[r²SCAN+rVV10] Ga2Ge3Bi5 in No. 166: ΔE_f = 0.09 eV/atom